Compound; System; Theory; Remark; Result
Ru(cyclo[C(CHCH3)CHCHCHCHCH])(CH2CHCHCH2) adsorbed on Ru(10-11); -; rev-vdW-DF2; "this method missed its lab check; a bond is so stretched that an adsorbate may be little more than its pieces"; formation energy with Ru(s), CH4(g) and H2(g) as reference states 8.10 eV
SiI adsorbed on Ni/Si-terminated NiSi(111); -; optB88-vdW//rev-vdW-DF2; the same calculation in rev-vdW-DF2 missed its lab check; formation energy E_f with respect to gaseous SiH4, HI and H2 -1.89 eV
cyclo-C(CHCH)CHCHCHCHCH adsorbed on Mo(110); -; r2SCAN+rVV10//rev-vdW-DF2; the same calculation in rev-vdW-DF2 missed its lab check; formation energy relative to CH4(g) and H2(g) 6.12 eV
Mo(CH3C(CH2)(CH3)N)((CH3)3CN) adsorbed on Si-terminated Mo3Si(110); -; RPBE//rev-vdW-DF2; the same calculation in rev-vdW-DF2 missed its lab check; ΔE_f [Mo(s), CH4(g), NH3(g), H2(g) reference] 8.01 eV
HCOO on Cp-precovered Rh(111) (1.9 Cp/nm²); 1.57 nm² cell; rev-vdW-DF2; this method missed its lab check on clean surfaces; formation energy E_f with respect to gaseous H2O, CH4 and H2 1.02 eV
Ti(HI)(NH) on the mixed nitrogen/titanium-terminated TiN (100) surface; -; r2SCAN+rVV10//rev-vdW-DF2; the same calculation in rev-vdW-DF2 missed its lab check; ΔE_f [Ti(s), HI(g), NH3(g), H2(g) reference] -0.28 eV
N occupying the oxygen site in underdense a-InGaZnO4 (ρ = 4.75 g cm⁻³); mean over sites, Fermi level at the conduction band minimum, against ½N2 and ½O2; DD-PBE0; "a learned potential made the glass; not checked against measurements, and a related check on crystals missed; a single hole may be bound too weakly"; E_form, charge state 0 4.64 eV
B2 adsorbed on Si-terminated PtSi(011) (axes b < a < c); -; RPBE//rev-vdW-DF2; the same calculation in rev-vdW-DF2 missed its lab check; formation energy relative to BH3(g) and H2(g) 0.48 eV
C2H5 adsorbed on Al/Sc-terminated Al3Sc(111); -; rev-vdW-DF2; this method missed its lab check; formation energy relative to CH4(g) and H2(g) 0.94 eV
self-trapped holes (a peroxide at charge +2) in amorphous In-Ga oxide (In:Ga = 2:1); on atoms within a few Å of an O site at the top of the valence band, originally bonded to In at 2.06 Å, In at 2.10 Å, In at 2.28 Å, Fermi level at the conduction band minimum, against the perfect film; HISS; "a learned potential made the glass; not checked against measurements, and a related check on crystals missed; a single hole may be bound too weakly; one site in one model"; E_form, charge state +1 2.00 eV
substitutional N at the O site in a-InGaZnO with In:Ga:Zn = 5:1:3; at an O site originally bonded to Zn at 1.90 Å, Zn at 2.10 Å, In at 2.11 Å, In at 2.15 Å, Fermi level at the conduction band minimum, against ½N2 and ½O2; DD-PBE0; "a learned potential made the glass; not checked against measurements, and a related check on crystals missed; one site in one model"; "E_form, charge state +1 5.60 eV; E_form, charge state -1 3.78 eV"
Ti(CH3CH(CH2)CH3)F3 adsorbed on Al-terminated γ-TiAl(110); -; RPBE//rev-vdW-DF2; the same calculation in rev-vdW-DF2 missed its lab check; ΔE_f [Ti(s), CH4(g), HF(g), H2(g) reference] -2.27 eV
Co(tmeda) adsorbed on Si-terminated CoSi2(111) precovered with 16.1 Si per nm²; 1.12 nm² cell, tmeda: tetramethylethylenediamine; optB88-vdW//rev-vdW-DF2; the same calculation in rev-vdW-DF2 missed its lab check on clean surfaces; "ΔE_f [Co(s), CH4(g), NH3(g), H2(g) reference] 4.29 eV; weakening of adsorption relative to the clean surface (positive if weaker) 0.64 eV"
surface-bound Ru(OH) on aluminum-terminated RuAl(100); -; r2SCAN+rVV10//rev-vdW-DF2; the same calculation in rev-vdW-DF2 missed its lab check; formation energy with Ru(s), H2O(g) and H2(g) as reference states 0.92 eV
adsorbed SiH2Cl on the Si-terminated (111) surface of C54-phase TiSi2 at a preadsorbed Si coverage of 8.8 atoms nm⁻²; 1.36 nm² cell; RPBE//rev-vdW-DF2; the same calculation in rev-vdW-DF2 missed its lab check on clean surfaces; "formation energy E_f with respect to gaseous SiH4, HCl and H2 -0.87 eV; weakening of adsorption relative to the clean surface (positive if weaker) -0.19 eV"
V_Si near the SiO2/Si(001) interface, model 3; 4.8 Å into the Si from interface 2, at a site bonded to 4 Si, Fermi level at the VBM of Si, against Si; DFT (r2SCAN); "one site in one model; a nearby site is lower; a lower state of another sort isn't counted; the defect moves or rebonds away from this site; the carrier is trapped on other atoms nearby; not converged with the cell's size; not checked against measurements"; E_form(q = -2) 4.57 eV